{"formula": "Si(100)-(2×1) surface made up of H–Si–Si–NH₂ dimers with all NH₂ groups on one side of the row", "case": "band of the scissor of NH2 bonded to Si (4 modes per cell) at the reacting site before the step N-H* + MoO2Cl2 → N-MoO2Cl* + HCl, in-plane cell area of 1.2 nm²", "xc": "DFT (PBEsol)", "remark": "not checked against measurements", "infrared intensity (per cell, field normal to the surface) [km/mol]": 41}
{"formula": "α-cristobalite SiO2(101) with 4.9 single silanols per nm²", "case": "band of the symmetric C-H stretch of CH3 bonded to Ga (2 modes per cell) at the reacting site after the step O-H* + GaMe3 → O-GaMe2* + CH4, 1.6 nm² cell", "xc": "DFT (PBEsol)", "remark": "not checked against measurements; the product may have lower forms", "infrared intensity (per cell, field normal to the surface) [km/mol]": 1.9}
{"formula": "saturated AlN(10-10) with one Al–NH₂ bond per topmost Al and one N–H bond per topmost N", "case": "band of the bend of NH bonded to three Al (the higher in wavenumber of 2 such; one mode per cell) at the reacting site before the step N-H* + Hf(NEtMe)4 → N-Hf(NEtMe)3* + HNEtMe, in-plane cell area of 0.9 nm²", "xc": "DFT (PBEsol)", "remark": "not checked against measurements", "infrared intensity (per cell, field normal to the surface) [km/mol]": 0.0}
{"formula": "fluorinated α-Al2O3(1-102), with 8.2 terminal F and 8.2 bridging F per nm²", "case": "band of the Al-F stretch of F bonded to Al (mixed with the motion of the slab's own bonds; the higher in wavenumber of 2 such; one mode per cell), in-plane cell area of 1.2 nm²", "xc": "DFT (PBEsol)", "remark": "not checked against measurements; rough, from few k-points", "infrared intensity (per cell, summed over both in-plane directions) [km/mol]": 4.6}
{"formula": "β-Si₃N₄(0001) with 6.0 NH₂/nm² and 6.0 NH/nm²", "case": "band of the bend of NH bonded to two Si (mixed with the Si-N stretch of NH2 bonded to Si; the 3rd highest in wavenumber of 3 such; one mode per cell) at the reacting site after the step N-H* + SiMe2(NMe2)2 → N-SiMe2(NMe2)* + HNMe2, in-plane cell area of 1.5 nm²", "xc": "rev-vdW-DF2", "remark": "not checked against measurements; the product may have lower forms", "infrared intensity (per cell, field normal to the surface) [km/mol]": 1.5}
{"formula": "H-saturated Ge(100)-2×1 (two H per dimer, one on each Ge)", "case": "band of the N-C stretch of CH3 bonded to N (mixed with the skeletal bend at Hf bonded to Ge and three N; N-C stretch of CH2 bonded to C and N; the higher in wavenumber of 2 such; one mode per cell) at the reacting site after the step Ge-H* + Hf(NEtMe)4 → Ge-Hf(NEtMe)3* + HNEtMe, in-plane cell area of 1.3 nm²", "xc": "DFT (PBEsol)", "remark": "not checked against measurements; the product may have lower forms; rough, from few k-points", "infrared intensity (per cell, summed over both in-plane directions) [km/mol]": 20}